Relaxed structures from a DFT study of the reaction La-O-H* + ZrCl4 → La-O-ZrCl3* + HCl (next cycle's ligand exchange; following O-H* + LaCp3 → O-La(C5H5)2* + CpH and then O-La(C5H5)2* + H2O → O-La(C5H5)(OH)* + CpH and then O-La(C5H5)(OH)* + H2O → O-La(OH)2* + CpH; the grafted La is bonded to two O and two OH of the surface) on α-cristobalite SiO2(101) with 4.9 single silanols per nm²

They can include metastable forms, forms that only their symmetry keeps from distorting, and reference structures, such as a clean host or a free molecule. Many lattices were held, and may come from another functional. Learned potentials proposed many of the starting structures, and made any amorphous part.

A slab (4 Cl, 17 H, 1 La, 66 O, 32 Si and 1 Zr atoms), relaxed in r2SCAN+rVV10 with the first 40 atoms held:
121
Lattice="12.8567 0 0 -2.0524 12.6918 0 0 0 25" pbc="T T F"
H 7.08 2.814 6
H 3.353 5.987 6
H -0.375 9.16 6
H 8.755 12.333 6
H 1.73 0.184 6.474
H 10.859 3.357 6.474
H 7.132 6.53 6.474
H 3.405 9.703 6.474
O 5.86 1.102 7.332
O 2.133 4.275 7.332
O 11.262 7.448 7.332
O 7.535 10.621 7.332
Si 6.589 2.542 7.355
Si 2.862 5.715 7.355
Si -0.866 8.888 7.355
Si 8.264 12.061 7.355
Si 2.254 0.294 7.843
O 9.266 0.518 7.774
Si 11.383 3.467 7.843
O 5.539 3.691 7.774
Si 7.656 6.64 7.843
O 1.812 6.864 7.774
Si 3.929 9.813 7.843
O 10.942 10.037 7.774
O 0 2.816 7.898
O 9.129 5.989 7.898
O 5.402 9.162 7.898
O 1.675 12.335 7.898
Si 5.232 0.017 8.345
O 2.383 1.84 8.29
Si 1.505 3.19 8.345
O 11.512 5.013 8.29
Si 10.634 6.363 8.345
O 7.785 8.186 8.29
Si 6.907 9.536 8.345
O 4.058 11.358 8.29
O 7.806 2.577 8.414
O 4.078 5.75 8.414
O 0.351 8.923 8.414
O 9.48 12.096 8.414
Si 9.109 1.723 8.847
Si 1.651 8.063 8.848
Si 10.776 11.236 8.849
O 10.41 2.677 8.866
Si 5.376 4.892 8.85
O 6.679 5.847 8.865
O 2.95 9.026 8.866
O -0.771 12.186 8.868
O 5.301 0.616 9.845
O 1.511 3.81 9.837
O 10.681 7.025 9.813
O 6.888 10.182 9.833
O 8.93 1.156 10.349
O 5.173 4.298 10.337
O 1.471 7.458 10.332
O 10.536 10.65 10.333
O 9.221 5.344 11.167
Si 4.552 0.435 11.253
O 0.1 2.155 11.307
Si 0.881 3.579 11.308
Si 10.016 6.755 11.254
O 5.465 8.531 11.287
Si 6.263 9.933 11.299
O 1.692 11.724 11.254
O 3.61 1.701 11.519
O 8.986 7.955 11.589
O -0.135 4.788 11.652
O 5.254 11.147 11.7
Si 9.43 1.403 11.87
Si 5.681 4.516 11.858
Si 1.96 7.685 11.858
Si 11.039 10.837 11.859
O -0.35 10.173 12.023
O 10.869 0.735 12.135
O 7.152 3.871 12.063
O 3.425 7.067 12.11
O 9.552 2.965 12.244
O 5.828 6.084 12.204
O 2.075 9.271 12.175
O -1.665 12.394 12.244
Si 8.685 4.329 12.309
Si 1.175 10.596 12.293
Si 12.424 1.09 12.413
O 2.055 3.591 12.418
O 11.163 6.747 12.387
Si 4.968 7.441 12.392
O 7.444 9.947 12.401
O 5.665 0.388 12.466
O 8.324 0.669 12.807
Si 3.379 2.729 12.781
Si -0.348 5.932 12.791
O 0.901 6.958 12.826
Si 8.752 9.057 12.754
O 10.02 10.061 12.842
Si 5.039 12.339 12.756
O 4.656 3.759 12.854
O 8.926 5.141 13.694
O 1.386 11.274 13.766
O -0.273 1.682 13.91
O 5.155 8.037 13.884
O 3.253 1.908 14.131
H 0.62 1.868 14.227
O 8.416 8.327 14.165
O -0.466 5.316 14.277
H 8.802 7.451 14.301
H 6.047 8.032 14.254
O 4.725 11.84 14.294
H 11.652 4.726 14.461
H 8.42 4.921 14.494
H 0.925 11.013 14.591
H 5.454 11.64 14.892
H 5.308 3.336 15.08
La 4.567 0.408 15.202
O 5.652 2.618 15.631
Cl 9.323 2.43 15.828
Cl 7.111 5.217 16.189
O 1.106 11.875 16.306
Zr 7.249 2.878 16.854
H 0.525 11.639 17.032
Cl 6.706 0.446 17.288
Cl 7.255 3.348 19.155

A slab (4 Cl, 17 H, 1 La, 66 O, 32 Si and 1 Zr atoms), relaxed in r2SCAN+rVV10 with the first 40 atoms held:
121
Lattice="12.8567 0 0 -2.0524 12.6918 0 0 0 25" pbc="T T F"
H 7.08 2.814 6
H 3.353 5.987 6
H -0.375 9.16 6
H 8.755 12.333 6
H 1.73 0.184 6.474
H 10.859 3.357 6.474
H 7.132 6.53 6.474
H 3.405 9.703 6.474
O 5.86 1.102 7.332
O 2.133 4.275 7.332
O 11.262 7.448 7.332
O 7.535 10.621 7.332
Si 6.589 2.542 7.355
Si 2.862 5.715 7.355
Si -0.866 8.888 7.355
Si 8.264 12.061 7.355
Si 2.254 0.294 7.843
O 9.266 0.518 7.774
Si 11.383 3.467 7.843
O 5.539 3.691 7.774
Si 7.656 6.64 7.843
O 1.812 6.864 7.774
Si 3.929 9.813 7.843
O 10.942 10.037 7.774
O 0 2.816 7.898
O 9.129 5.989 7.898
O 5.402 9.162 7.898
O 1.675 12.335 7.898
Si 5.232 0.017 8.345
O 2.383 1.84 8.29
Si 1.505 3.19 8.345
O 11.512 5.013 8.29
Si 10.634 6.363 8.345
O 7.785 8.186 8.29
Si 6.907 9.536 8.345
O 4.058 11.358 8.29
O 7.806 2.577 8.414
O 4.078 5.75 8.414
O 0.351 8.923 8.414
O 9.48 12.096 8.414
Si 5.374 4.894 8.841
Si 9.109 1.724 8.851
O 10.409 2.679 8.865
O 6.681 5.845 8.865
Si 1.653 8.065 8.853
O 2.952 9.027 8.865
Si 10.779 11.236 8.853
O -0.772 12.189 8.867
O 5.289 0.62 9.842
O 1.514 3.822 9.832
O 10.66 6.967 9.841
O 6.906 10.185 9.827
O 5.122 4.296 10.308
O 10.576 10.646 10.345
O 8.939 1.167 10.361
O 1.476 7.497 10.352
O 0.024 2.179 11.233
Si 4.54 0.458 11.254
Si 0.84 3.584 11.28
O 9.153 5.381 11.325
Si 10.002 6.758 11.297
O 5.457 8.531 11.26
Si 6.254 9.932 11.278
O 1.697 11.738 11.289
O 3.579 1.709 11.51
O -0.16 4.809 11.617
O 9.013 8.006 11.581
O 5.237 11.153 11.634
Si 5.622 4.512 11.828
Si 9.408 1.415 11.893
Si 1.949 7.715 11.887
Si 11.044 10.869 11.88
O 7.076 3.818 11.978
O 3.415 7.099 12.143
O -0.346 10.233 12.13
O 10.852 0.774 12.196
O 5.813 6.081 12.168
O -1.679 12.438 12.22
O 9.486 2.972 12.294
O 2.054 9.292 12.252
O 5.682 0.438 12.445
Si 12.416 1.132 12.384
O 1.966 3.544 12.434
Si 8.564 4.303 12.378
O 11.15 6.749 12.433
Si 4.972 7.444 12.378
O 7.418 9.954 12.399
Si 1.192 10.644 12.368
Si 5.024 12.32 12.713
O 8.32 0.637 12.818
Si 3.334 2.74 12.772
O 4.551 3.813 12.794
Si -0.352 5.921 12.791
O 0.879 6.971 12.831
Si 8.745 9.091 12.751
O 9.995 10.117 12.854
O 8.611 5.001 13.846
O 1.464 11.375 13.814
O -0.182 1.769 13.855
O 5.212 8.054 13.861
H 0.741 1.858 14.134
O 3.249 1.902 14.12
O 8.411 8.328 14.149
H 6.125 8.081 14.179
O 4.682 11.763 14.222
H 12.028 4.372 14.34
O -0.446 5.251 14.255
H 8.772 7.44 14.269
H 8.093 4.551 14.534
H 1.189 10.996 14.664
H 5.384 11.303 14.711
La 4.812 0.656 15.154
Cl 6.209 3.175 15.518
Cl 7.45 11.126 15.715
Cl 10.097 2.333 15.769
H 6.984 1.784 16.454
O 1.707 12.057 16.507
O 7.246 0.827 16.725
Zr 9.127 0.496 16.827
H 1.263 11.718 17.286
Cl 9.798 0.386 19.065

A slab (4 Cl, 17 H, 1 La, 66 O, 32 Si and 1 Zr atoms), relaxed in r2SCAN+rVV10 with the first 40 atoms held:
121
Lattice="12.8567 0 0 -2.0524 12.6918 0 0 0 25" pbc="T T F"
H 7.08 2.814 6
H 3.353 5.987 6
H -0.375 9.16 6
H 8.755 12.333 6
H 1.73 0.184 6.474
H 10.859 3.357 6.474
H 7.132 6.53 6.474
H 3.405 9.703 6.474
O 5.86 1.102 7.332
O 2.133 4.275 7.332
O 11.262 7.448 7.332
O 7.535 10.621 7.332
Si 6.589 2.542 7.355
Si 2.862 5.715 7.355
Si -0.866 8.888 7.355
Si 8.264 12.061 7.355
Si 2.254 0.294 7.843
O 9.266 0.518 7.774
Si 11.383 3.467 7.843
O 5.539 3.691 7.774
Si 7.656 6.64 7.843
O 1.812 6.864 7.774
Si 3.929 9.813 7.843
O 10.942 10.037 7.774
O 0 2.816 7.898
O 9.129 5.989 7.898
O 5.402 9.162 7.898
O 1.675 12.335 7.898
Si 5.232 0.017 8.345
O 2.383 1.84 8.29
Si 1.505 3.19 8.345
O 11.512 5.013 8.29
Si 10.634 6.363 8.345
O 7.785 8.186 8.29
Si 6.907 9.536 8.345
O 4.058 11.358 8.29
O 7.806 2.577 8.414
O 4.078 5.75 8.414
O 0.351 8.923 8.414
O 9.48 12.096 8.414
Si 5.374 4.893 8.846
Si 9.11 1.723 8.852
O 10.409 2.678 8.866
O 6.68 5.845 8.865
Si 1.652 8.064 8.853
O 2.952 9.025 8.865
Si 10.776 11.235 8.85
O -0.773 12.187 8.868
O 5.286 0.629 9.839
O 1.529 3.813 9.835
O 10.67 7.002 9.824
O 6.9 10.182 9.829
O 5.141 4.3 10.323
O 1.472 7.48 10.345
O 10.535 10.644 10.333
O 8.949 1.167 10.367
Si 4.537 0.445 11.25
O 9.151 5.382 11.216
O 0.06 2.162 11.253
Si 0.868 3.572 11.287
Si 9.994 6.767 11.266
O 5.443 8.547 11.278
Si 6.252 9.944 11.284
O 1.704 11.719 11.252
O 3.567 1.691 11.517
O -0.145 4.787 11.615
O 8.988 7.992 11.58
O 5.256 11.181 11.643
Si 5.64 4.519 11.845
Si 9.417 1.421 11.898
Si 1.936 7.7 11.883
Si 11.036 10.842 11.859
O 7.111 3.869 12.016
O -0.353 10.193 12.033
O 3.404 7.089 12.145
O 10.862 0.789 12.22
O 5.797 6.089 12.189
O 2.045 9.276 12.237
O -1.68 12.408 12.219
O 9.511 2.985 12.28
Si 8.622 4.337 12.334
Si 1.172 10.625 12.327
O 5.675 0.445 12.441
Si 12.438 1.112 12.396
O 2.004 3.562 12.437
O 11.139 6.747 12.403
Si 4.955 7.455 12.389
O 7.421 9.962 12.4
Si 5.015 12.34 12.727
O 8.312 0.671 12.836
Si 3.354 2.72 12.783
O 4.609 3.761 12.822
Si -0.378 5.907 12.769
O 0.869 6.941 12.823
Si 8.737 9.082 12.751
O 10.003 10.087 12.849
O 8.747 5.087 13.774
O 1.371 11.358 13.761
O -0.115 1.736 13.868
O 5.188 8.064 13.873
O 3.244 1.891 14.133
O 8.392 8.327 14.15
H 0.81 1.701 14.155
O -0.633 5.22 14.211
H 6.101 8.082 14.193
O 4.662 11.764 14.226
H 8.733 7.428 14.257
H -0.286 4.336 14.364
H 9.21 4.613 14.477
H 1.188 10.992 14.67
H 5.351 11.273 14.697
La 4.635 0.5 15.253
Cl 7.567 11.571 15.598
Cl 10.165 2.799 15.674
O 1.547 11.522 16.233
O 7.104 1.222 16.281
Zr 8.982 0.957 16.539
H 6.419 1.645 16.923
H 1.219 11.243 17.09
Cl 4.707 2.02 17.567
Cl 9.333 0.898 18.832

A slab (4 Cl, 17 H, 1 La, 66 O, 32 Si and 1 Zr atoms), relaxed in r2SCAN+rVV10 with the first 40 atoms held:
121
Lattice="12.8567 0 0 -2.0524 12.6918 0 0 0 25" pbc="T T F"
H 7.08 2.814 6
H 3.353 5.987 6
H -0.375 9.16 6
H 8.755 12.333 6
H 1.73 0.184 6.474
H 10.859 3.357 6.474
H 7.132 6.53 6.474
H 3.405 9.703 6.474
O 5.86 1.102 7.332
O 2.133 4.275 7.332
O 11.262 7.448 7.332
O 7.535 10.621 7.332
Si 6.589 2.542 7.355
Si 2.862 5.715 7.355
Si -0.866 8.888 7.355
Si 8.264 12.061 7.355
Si 2.254 0.294 7.843
O 9.266 0.518 7.774
Si 11.383 3.467 7.843
O 5.539 3.691 7.774
Si 7.656 6.64 7.843
O 1.812 6.864 7.774
Si 3.929 9.813 7.843
O 10.942 10.037 7.774
O 0 2.816 7.898
O 9.129 5.989 7.898
O 5.402 9.162 7.898
O 1.675 12.335 7.898
Si 5.232 0.017 8.345
O 2.383 1.84 8.29
Si 1.505 3.19 8.345
O 11.512 5.013 8.29
Si 10.634 6.363 8.345
O 7.785 8.186 8.29
Si 6.907 9.536 8.345
O 4.058 11.358 8.29
O 7.806 2.577 8.414
O 4.078 5.75 8.414
O 0.351 8.923 8.414
O 9.48 12.096 8.414
Si 9.108 1.724 8.848
Si 5.377 4.894 8.841
O 10.41 2.677 8.866
O 6.68 5.849 8.864
Si 1.652 8.064 8.853
O 2.951 9.025 8.865
Si 10.778 11.237 8.854
O -0.771 12.188 8.867
O 5.275 0.624 9.843
O 1.533 3.804 9.84
O 10.659 6.98 9.835
O 6.913 10.178 9.828
O 5.159 4.289 10.311
O 1.466 7.48 10.344
O 8.919 1.169 10.355
O 10.555 10.67 10.351
O 0.043 2.145 11.227
Si 4.533 0.432 11.257
Si 0.859 3.55 11.284
O 9.141 5.377 11.273
Si 9.998 6.754 11.288
O 5.443 8.536 11.261
Si 6.25 9.932 11.276
O 1.699 11.706 11.261
O 3.567 1.673 11.55
O -0.153 4.768 11.609
O 9.006 7.992 11.599
O 5.241 11.163 11.612
Si 5.642 4.523 11.834
Si 9.396 1.4 11.884
Si 1.936 7.688 11.882
Si 11.032 10.864 11.886
O 7.099 3.849 12.042
O 3.407 7.079 12.13
O -0.361 10.212 12.093
O 10.842 0.749 12.152
O 5.815 6.093 12.166
O 2.035 9.264 12.244
O 9.502 2.956 12.297
Si 1.176 10.619 12.345
O -1.685 12.426 12.275
O 5.67 0.411 12.448
Si 12.397 1.118 12.381
Si 8.614 4.309 12.367
O 11.153 6.726 12.416
Si 4.958 7.447 12.375
O 7.409 9.949 12.402
O 1.969 3.51 12.456
Si 5.018 12.307 12.714
O 8.305 0.64 12.817
Si 3.352 2.724 12.801
O 4.559 3.816 12.784
Si -0.362 5.882 12.776
O 0.874 6.928 12.824
Si 8.733 9.086 12.762
O 9.987 10.105 12.858
O -0.259 1.808 13.844
O 8.772 5.037 13.815
O 1.423 11.349 13.782
O 5.175 8.048 13.863
H 0.64 1.794 14.201
O 3.321 1.943 14.182
O -0.527 5.18 14.222
H 6.086 8.113 14.184
O 8.389 8.339 14.164
O 4.685 11.72 14.206
H -0.537 4.217 14.251
H 8.767 7.462 14.304
H 8.949 4.477 14.58
H 1.086 11.063 14.662
H 5.424 11.386 14.751
La 4.742 0.476 15.208
Cl 5.872 3.522 15.52
Cl 7.244 11.379 15.977
H 7.02 3.264 16.066
Cl 9.237 2.689 16.299
O 1.384 11.816 16.315
O 6.617 0.634 16.696
Zr 8.378 0.583 17.138
H 1.117 11.412 17.143
Cl 8.583 0.407 19.48
